Computed values

Q: What does r2SCAN+rVV10 give for C₂₂H₁₉NOSe [P1]?
A: The elastic constant (C45) is 0.2 GPa, the elastic constant (C46) is 0.3 GPa and the elastic constant (C56) is -0.1 GPa.

Q: What does r2SCAN give for ordered Zr₀.₂₅Ti₀.₇₅ [Cmcm]?
A: The elastic constant (C44) is 42.8 GPa, the elastic constant (C55) is 42.7 GPa and the elastic constant (C66) is 43.7 GPa.

Q: What does r2SCAN+rVV10 give for La4IrTeSe2 [P2/m]?
A: The elastic constant (C46) is 18.4 GPa.

Task: estimate the r2SCAN result for Sc₆IrAl₅ [Cmmm].
Answer: elastic constant (C44) 83.5 GPa, elastic constant (C55) 86.6 GPa and elastic constant (C66) 13.4 GPa

Task: estimate the r2SCAN result for Y₂Nb₃Si₄ [P4₁2₁2].
Answer: elastic constant (C11) 271 GPa, elastic constant (C12) 93.3 GPa, elastic constant (C13) 74.3 GPa, elastic constant (C33) 292 GPa, elastic constant (C44) 99.4 GPa and elastic constant (C66) 120 GPa

Task: estimate the r2SCAN+rVV10 result for Nb₂PtSe₆ [C2/m].
Answer: elastic constant (C44) 20.9 GPa, elastic constant (C55) 15.7 GPa, elastic constant (C66) 10.9 GPa, elastic constant (C15) 4.4 GPa, elastic constant (C25) 2.1 GPa and elastic constant (C35) 13.3 GPa

Task: estimate the r2SCAN result for Fe₃P [I-4].
Answer: elastic constant (C16) 5.5 GPa

Task: estimate the r2SCAN result for MnFeB₂ [Pmc2₁].
Answer: elastic constant (C11) 495 GPa, elastic constant (C12) 67.3 GPa, elastic constant (C13) 126 GPa, elastic constant (C22) 395 GPa, elastic constant (C23) 60.6 GPa and elastic constant (C33) 352 GPa

Q: What does r2SCAN give for MgSnTeO₆ [P321]?
A: The elastic constant (C11) is 284 GPa, the elastic constant (C12) is 110 GPa, the elastic constant (C13) is 99.1 GPa, the elastic constant (C33) is 190 GPa, the elastic constant (C44) is 78.1 GPa and the elastic constant (C14) is 7.2 GPa.

Task: estimate the r2SCAN result for Y12Zn6Sn [Im-3].
Answer: elastic constant (C11) 68.5 GPa, elastic constant (C12) 46.9 GPa and elastic constant (C44) 25.0 GPa

Q: What does r2SCAN give for GdWN₃ [P2₁/m]?
A: The elastic constant (C11) is 181 GPa, the elastic constant (C12) is 97.7 GPa, the elastic constant (C13) is 91.6 GPa, the elastic constant (C22) is 264 GPa, the elastic constant (C23) is 118 GPa and the elastic constant (C33) is 178 GPa.

Q: What does r2SCAN give for MgZr(PO₄)₂·4H₂O [P-1]?
A: The elastic constant (C24) is -7.5 GPa, the elastic constant (C25) is 12.1 GPa, the elastic constant (C26) is 1.9 GPa, the elastic constant (C34) is -3.4 GPa, the elastic constant (C35) is 19.7 GPa and the elastic constant (C36) is 1.6 GPa.

Q: What does r2SCAN give for TaNbNiP [P2₁/m]?
A: The elastic constant (C11) is 399 GPa, the elastic constant (C12) is 165 GPa, the elastic constant (C13) is 154 GPa, the elastic constant (C22) is 401 GPa, the elastic constant (C23) is 172 GPa and the elastic constant (C33) is 355 GPa.

Task: estimate the r2SCAN result for MgPt₂Si₂ [C2/m].
Answer: elastic constant (C11) 267 GPa, elastic constant (C12) 105 GPa, elastic constant (C13) 84.4 GPa, elastic constant (C22) 310 GPa, elastic constant (C23) 89.1 GPa and elastic constant (C33) 211 GPa

Q: What does r2SCAN give for Y₄Al₄O₁₁ [Pm]?
A: The elastic constant (C44) is 153 GPa, the elastic constant (C55) is 100 GPa, the elastic constant (C66) is 135 GPa, the elastic constant (C15) is -5.1 GPa, the elastic constant (C25) is -3.4 GPa and the elastic constant (C35) is -1.2 GPa.

Q: What does r2SCAN give for La₆MnGe₂S₁₄ [P3]?
A: The elastic constant (C11) is 106 GPa, the elastic constant (C12) is 39.6 GPa, the elastic constant (C13) is 47.2 GPa, the elastic constant (C33) is 96.9 GPa, the elastic constant (C44) is 37.6 GPa and the elastic constant (C14) is 2.1 GPa.